DFT results

r²SCAN+rVV10 predicts that Na₃NpPu₂Se₆ in C2/m, #12 has a number of electrons in occupied 4p states per Se atom of 4.7 and a VBM-referenced center of mass of the occupied Se 4p partial DOS of -2.86 eV.
r²SCAN+U gives Li6CoOF6 in C2/m a number of electrons in occupied 3d states per Co atom of 7.2, a VBM-referenced center of mass of the occupied Co 3d partial DOS of -2.86 eV, a number of electrons in occupied 2p states per O atom of 5.3, a VBM-referenced center of mass of the occupied O 2p partial DOS of -3.51 eV, a number of electrons in occupied 2p states per F atom of 5.8 and a VBM-referenced center of mass of the occupied F 2p partial DOS of -5.20 eV.
r2SCAN gives LuFe2B2 in I4/mmm a number of electrons in occupied 5d states per Lu atom of 2.3, a band center ε_5d − EF of occupied Lu states of -3.73 eV, a number of electrons in occupied 4f states per Lu atom of 14, a band center ε_4f − EF of occupied Lu states of -3.89 eV, a number of electrons in occupied 3d states per Fe atom of 6.7 and a band center ε_3d − EF of occupied Fe states of -2.61 eV.
r²SCAN+rVV10 gives B₂P₂N₂Br₄Cl₆ in Cmce, #64 a number of electrons in occupied 2p states per B atom of 1.4, a VBM-referenced center of mass of the occupied B 2p partial DOS of -4.27 eV, a number of electrons in occupied 3p states per P atom of 1.5, a VBM-referenced center of mass of the occupied P 3p partial DOS of -6.63 eV, a number of electrons in occupied 2p states per N atom of 4.2 and a VBM-referenced center of mass of the occupied N 2p partial DOS of -4.51 eV.
r2SCAN gives Ca₂Bi₂O₂S₃ in C2/m, #12 a number of electrons in occupied 6s states per Bi atom of 1.8, a VBM-referenced center of mass of the occupied Bi 6s partial DOS of -9.51 eV, a number of electrons in occupied 6p states per Bi atom of 1.7, a VBM-referenced center of mass of the occupied Bi 6p partial DOS of -3.76 eV, a number of electrons in occupied 2p states per O atom of 5.2 and a VBM-referenced center of mass of the occupied O 2p partial DOS of -2.95 eV.
r2SCAN gives vanadium pentoxide (V₂O₅) in Cc, #9 a number of electrons in occupied 3d states per V atom of 2.9, a VBM-referenced center of mass of the occupied V 3d partial DOS of -3.41 eV, a number of electrons in occupied 2p states per O atom of 4.7 and a VBM-referenced center of mass of the occupied O 2p partial DOS of -2.37 eV.
r²SCAN+rVV10 gives AuIn2Te4 in P3m1 a number of electrons in occupied 5d states per Au atom of 9.6, a band center ε_5d − EF of occupied Au states of -4.22 eV, a number of electrons in occupied 5s states per In atom of 1.1, a band center ε_5s − EF of occupied In states of -6.34 eV, a number of electrons in occupied 5p states per In atom of 1.8 and a number of electrons in occupied 5s states per Te atom of 1.8.
r2SCAN predicts that Ti₂Nb₄C₃P₃ in C2/c, #15 has a number of electrons in occupied 3d states per Ti atom of 2.9, a band center ε_3d − EF of occupied Ti states of -3.09 eV, a number of electrons in occupied 4d states per Nb atom of 4.1, a number of electrons in occupied 2p states per C atom of 3.3, a band center ε_2p − EF of occupied C states of -4.29 eV and a number of electrons in occupied 3p states per P atom of 3.7.